## C46H44N6Se2 [P-1, no. 2]
r²SCAN+D3(BJ) results
remark: doubtful
hole mass (harmonic mean over directions): 0.905 m_e